Simulation summary

## AuPd2Sn2 (space group No. 164)
BEEF-vdW results
volume per atom: 21.0 Å³ per atom

## AlF4Ga3S4 (space group No. 156)
HSE06+D3(BJ) results
volume per atom: 18.9 Å³ per atom

## C2PSbY4 (space group No. 187)
HISS results
volume per atom: 20.9 Å³ per atom

## Mo3Ti (space group No. 225)
DFT-r2SCAN results
volume per atom: 15.6 Å³ per atom

## Al3Cu2Nb (space group No. 123)
r²SCAN+SOC results
volume per atom: 14.1 Å³ per atom

## W4S5Se3 (space group P3m1), at 0.5 GPa
GFN1-xTB (tight binding) results
remark: doubtful: it relaxed to a cell whose proportions differ from the given one's by over 8%
volume per atom: 17.5 Å³ per atom

## O4TiZr (space group No. 5), -3% biaxial strain in the (001) plane
DFT-PBEsol results
volume per atom: 12.6 Å³ per atom

## CoNiSnZn (space group No. 216)
DFT-r2SCAN results
remark: doubtful
volume per atom: 13.6 Å³ per atom